Pt2AgIn intermetallic [P4/mmm, No. 123] by r²SCAN → plasma frequency 4.63 eV, root-mean-square Fermi velocity 7.47 ×10⁵ m/s, ρ_0λ product 18.2 ×10⁻¹⁶ Ω m², minimum plasma energy ħω_p 4.14 eV, Drude plasma energy (maximum over directions) 5.48 eV, resistivity × MFP along the best axis 13.9 ×10⁻¹⁶ Ω m²
Cu2P3O9 [C2/m] by r2SCAN+U → plasma frequency 0.32 eV, root-mean-square Fermi velocity 0.43 ×10⁵ m/s, ρ_0λ product 235 ×10⁻¹⁶ Ω m², minimum plasma energy ħω_p 0.12 eV, Drude plasma energy (maximum over directions) 0.39 eV, resistivity × MFP along the best axis 162 ×10⁻¹⁶ Ω m²
Ti3Cu4Ga4 [Immm] by r²SCAN → plasma frequency 2.68 eV, root-mean-square Fermi velocity 3.01 ×10⁵ m/s, ρ_0λ product 23.1 ×10⁻¹⁶ Ω m², minimum plasma energy ħω_p 1.31 eV, Drude plasma energy (maximum over directions) 3.97 eV, resistivity × MFP along the best axis 11.6 ×10⁻¹⁶ Ω m²
Ag7Ga3 intermetallic [C2/m, No. 12] by r²SCAN → plasma frequency 6.92 eV, root-mean-square Fermi velocity 10.1 ×10⁵ m/s, ρ_0λ product 11.0 ×10⁻¹⁶ Ω m², minimum plasma energy ħω_p 6.14 eV, Drude plasma energy (maximum over directions) 7.32 eV, resistivity × MFP along the best axis 9.84 ×10⁻¹⁶ Ω m²
scandium magnesium oxide (Sc3MgO) [Cmcm, No. 63] by r²SCAN → plasma frequency 2.49 eV, root-mean-square Fermi velocity 2.61 ×10⁵ m/s, ρ_0λ product 22.5 ×10⁻¹⁶ Ω m², minimum plasma energy ħω_p 1.37 eV, Drude plasma energy (maximum over directions) 3.55 eV, resistivity × MFP along the best axis 12.0 ×10⁻¹⁶ Ω m²
Hf2NbRh intermetallic [P4/mmm, No. 123] by r²SCAN → plasma frequency 4.64 eV, root-mean-square Fermi velocity 4.21 ×10⁵ m/s, ρ_0λ product 10.6 ×10⁻¹⁶ Ω m², minimum plasma energy ħω_p 3.40 eV, Drude plasma energy (maximum over directions) 5.15 eV, resistivity × MFP along the best axis 8.88 ×10⁻¹⁶ Ω m²
Nb4GeB2As [P-6m2, No. 187] by r²SCAN → plasma frequency 3.63 eV, root-mean-square Fermi velocity 4.48 ×10⁵ m/s, ρ_0λ product 18.5 ×10⁻¹⁶ Ω m², minimum plasma energy ħω_p 2.71 eV, Drude plasma energy (maximum over directions) 4.97 eV, resistivity × MFP along the best axis 11.0 ×10⁻¹⁶ Ω m²
Sc3Ni8Sn intermetallic [R3m, No. 160] by r²SCAN → plasma frequency 2.68 eV, root-mean-square Fermi velocity 2.12 ×10⁵ m/s, ρ_0λ product 15.4 ×10⁻¹⁶ Ω m², minimum plasma energy ħω_p 2.33 eV, Drude plasma energy (maximum over directions) 2.84 eV, resistivity × MFP along the best axis 13.9 ×10⁻¹⁶ Ω m²
ZrNiZn [P-62m] by r²SCAN → plasma frequency 3.77 eV, root-mean-square Fermi velocity 3.60 ×10⁵ m/s, ρ_0λ product 13.1 ×10⁻¹⁶ Ω m², minimum plasma energy ħω_p 3.22 eV, Drude plasma energy (maximum over directions) 4.68 eV, resistivity × MFP along the best axis 8.96 ×10⁻¹⁶ Ω m²
G-phase Ni16Ta6Si7 by r²SCAN → plasma frequency 1.78 eV, root-mean-square Fermi velocity 1.66 ×10⁵ m/s, ρ_0λ product 30.1 ×10⁻¹⁶ Ω m²
Sc6Mg7 intermetallic [R-3m, No. 166] by r²SCAN → plasma frequency 2.98 eV, root-mean-square Fermi velocity 2.62 ×10⁵ m/s, ρ_0λ product 15.4 ×10⁻¹⁶ Ω m², minimum plasma energy ħω_p 2.49 eV, Drude plasma energy (maximum over directions) 3.20 eV, resistivity × MFP along the best axis 13.3 ×10⁻¹⁶ Ω m²
Fe11Co5 intermetallic [P4/mmm, No. 123] by r²SCAN → plasma frequency 6.14 eV, root-mean-square Fermi velocity 6.55 ×10⁵ m/s, ρ_0λ product 10.8 ×10⁻¹⁶ Ω m², minimum plasma energy ħω_p 6.07 eV, Drude plasma energy (maximum over directions) 6.27 eV, resistivity × MFP along the best axis 10.1 ×10⁻¹⁶ Ω m²